Within transition-state theory with Eckart tunneling on ωB97M-V//ωB97X-D3(BJ), the gas-phase formation of WH(O)F₃ and AlH₂F from WOF₄ and AlH₃ via ligand exchange (remark: not checked against measurements; in ωB97M-V at 300 °C it's limited by collisions, so only an upper bound; overstated, as the saddle lies below the reactants) is found to have a decadic logarithm of the fraction of reactive collisions in the infinite-pressure limit at 100 °C of 0.0, a decadic logarithm of the fraction of reactive collisions in the infinite-pressure limit at 200 °C of 0.0, a decadic logarithm of the fraction of reactive collisions in the infinite-pressure limit at 300 °C of 0.0 and a decadic logarithm of the fraction of reactive collisions in the infinite-pressure limit at 400 °C of 0.0.
The reaction TiCl4 → TiCl2* + Cl* + Cl* (in which further bonds part too) on clean W(110) (10 Pa gas pressure, 1.13 nm² cell) was studied in transition-state theory on optB88-vdW//r2SCAN+rVV10 (remark: r2SCAN+rVV10 missed its lab check on sticking probabilities; an upper limit; no saddle was found), where its log10 of the reactive uptake coefficient at 250 °C equals 0.0.
The reaction O-H* + MoOF4 → O-MoOF3* + HF on β-Si3N4(0001) with 6.0 OH and 6.0 NH per nm² (1.50 nm² cell, gas at 10 Pa) was studied in transition-state theory on rev-vdW-DF2//r2SCAN+rVV10 (remark: this method missed its lab check on sticking probabilities; from a constrained structure, not a true saddle; the slab has a lower form; with estimated vibrations), where its log10 of the reactive uptake coefficient at 250 °C equals -6.5.
Within transition-state theory on rev-vdW-DF2//r2SCAN+rVV10, the reaction [C4H9O3P]H* + MoF6 → [C4H9O3P]MoF5* + HF at a full inhibitor layer of butylphosphonic acid (bound by BuPO3H2 → PC4H10O3* + ½ H2; 5.6 per nm²), less one molecule per cell, on clean TiN (100) facet (10 Pa gas pressure, 1.78 nm² cell) (remark: not checked against measurements; from a constrained structure, not a true saddle; the top may be a constrained point on the way into the layer; with estimated vibrations) is found to have a log10 of the reactive uptake coefficient at 400 °C of 0.0.
Within transition-state theory with Eckart tunneling on ωB97M-V//ωB97X-D3(BJ), the gas-phase formation of BClF₂ and BCl₂F from BF₃ and BCl₃ via ligand exchange (remark: not checked against measurements) is found to have a decadic logarithm of the fraction of reactive collisions in the infinite-pressure limit at 100 °C of -13.2, a decadic logarithm of the fraction of reactive collisions in the infinite-pressure limit at 200 °C of -11.5, a decadic logarithm of the fraction of reactive collisions in the infinite-pressure limit at 300 °C of -10.3 and a decadic logarithm of the fraction of reactive collisions in the infinite-pressure limit at 400 °C of -9.5.
Within transition-state theory on optB88-vdW//r2SCAN+rVV10, the reaction [C2H5S]* + HfCl4 → Cl* + [C2H5S]HfCl3 at a full inhibitor layer of ethanethiol (bound by EtSH → C2H5S* + ½ H2; 6.3 per nm²), less one molecule per cell, on clean Ru(0001) (10 Pa gas pressure, 1.57 nm² cell) (remark: not checked against measurements; no saddle was found; the products lie above the transition state; with estimated vibrations) is found to have a log10 of the reactive uptake coefficient at 250 °C of -9.7.
the gas-phase silylation MoH2Cp2 + SiH2Cl2 → MoH(SiHCl2)Cp2 + H2 was studied in transition-state theory with Eckart tunneling on ωB97M-V//ωB97X-D3(BJ) (remark: not checked against measurements), where its decadic logarithm of the fraction of reactive collisions in the infinite-pressure limit at 100 °C equals -27.2, its decadic logarithm of the fraction of reactive collisions in the infinite-pressure limit at 200 °C equals -22.4, its decadic logarithm of the fraction of reactive collisions in the infinite-pressure limit at 300 °C equals -19.2 and its decadic logarithm of the fraction of reactive collisions in the infinite-pressure limit at 400 °C equals -16.9.
Within transition-state theory with Eckart tunneling on ωB97M-V//ωB97X-D3(BJ), the gas-phase reaction Si(CH3)3(OCH3) + Si(CH3)(OSiH3)3 → Si(CH3)4 + Si(OCH3)(OSiH3)3 (second reactant: a molecular model of a methyl; surface modeled: a low-k organosilicate) (remark: not checked against measurements) is found to have a decadic logarithm of the fraction of reactive collisions in the infinite-pressure limit at 100 °C of -40.6, a decadic logarithm of the fraction of reactive collisions in the infinite-pressure limit at 200 °C of -33.9, a decadic logarithm of the fraction of reactive collisions in the infinite-pressure limit at 300 °C of -29.5 and a decadic logarithm of the fraction of reactive collisions in the infinite-pressure limit at 400 °C of -26.3.
the vapor-phase conversion of TiF₄ to Ti(N(CH₃)₂)F₃ by protonolysis with HN(CH₃)₂ (byproduct HF) was studied in transition-state theory with Eckart tunneling on ωB97M-V//ωB97X-D3(BJ) (remark: this method missed its lab check on rates), where its decadic logarithm of the fraction of reactive collisions in the infinite-pressure limit at 100 °C equals -13.3, its decadic logarithm of the fraction of reactive collisions in the infinite-pressure limit at 200 °C equals -11.5, its decadic logarithm of the fraction of reactive collisions in the infinite-pressure limit at 300 °C equals -10.2 and its decadic logarithm of the fraction of reactive collisions in the infinite-pressure limit at 400 °C equals -9.4.
The reaction O-H* + HfCp2Cl2 → O-Hf(C5H5)2Cl* + HCl (HfCp2Cl2 = dichlorobis(cyclopentadienyl)hafnium) at a full inhibitor layer of butanethiol (bound by BuSH + OH* → C4H9S* + H2O; 3.3 per nm²), less one molecule per cell, on a-HfO₂ with an OH site density of 6.7 sites/nm² (10 Pa gas pressure, 1.19 nm² cell) was studied in transition-state theory on ωB97M-V//r2SCAN+rVV10 (remark: not checked against measurements; from a constrained structure, not a true saddle; one patch of a glass that a learned potential made; with estimated vibrations), where its log10 of the reactive uptake coefficient at 250 °C equals -0.2.
Within transition-state theory on optB88-vdW//r2SCAN+rVV10, the reaction [C6H6N]* + MoCl5 → Cl* + [C6H6N]MoCl4 at a full inhibitor layer of aniline (bound by aniline + OH* → C6H6N* + H2O; 4.2 per nm²) on OH-covered Cu₂O(100) (5.6 bridging OH per nm²), a model for native Cu oxide (10 Pa gas pressure, 1.43 nm² cell) (remark: not checked against measurements; a surface atom is drawn up, over an unknown barrier; from a constrained structure, not a true saddle; its electronic state is in doubt; with estimated vibrations) is found to have a log10 of the reactive uptake coefficient at 400 °C of -14.5.
The reaction [C4H9S]* + TaCl5 → Cl* + [C4H9S]TaCl4* at a full inhibitor layer of butanethiol (bound by BuSH → C4H9S* + ½ H2; 5.9 per nm²), less one molecule per cell, on clean Mo(110) (10 Pa gas pressure, 1.54 nm² cell) was studied in transition-state theory on r2SCAN+rVV10 (remark: not checked against measurements; from a constrained structure, not a true saddle; the top may be a constrained point on the way into the layer; with estimated vibrations), where its log10 of the reactive uptake coefficient at 400 °C equals -8.3.